Crystal, Symmetry, Case, Theory, Remark, Result
HfZrO4, Pc, "La on Hf's site next to interstitial H, polar orthorhombic phase, Hf and Zr in alternate (001) planes, charge -1, spin 1/2, about C1 symmetry, nucleus: H with 1 O at 1.02 Å, 1 Hf at 2.42 Å and 1 La at 2.46 Å, part of the defect, 2.63 Å from the atom with the most spin", PBEsol on HSE06 geometries, this charge is never the stable one, isotropic component of the ¹H hyperfine tensor 35.2 MHz; axial component b of the ¹H hyperfine tensor (with A∥ = a + 2b) 15.9 MHz; site spin magnetisation (Voronoi-cell integration) 0.215 electrons
substitutional nitrogen impurity (N_O) in an amorphous oxide of Ga and Zn in the atomic ratio 1:1, -, "at an O site originally bonded to Ga at 1.85 Å, Ga at 1.86 Å, Ga at 1.87 Å", r2SCAN, "a learned potential made the glass; not checked against measurements, and a related check on crystals missed; a single hole may be bound too weakly; one site in one model", U_eff 0.41 eV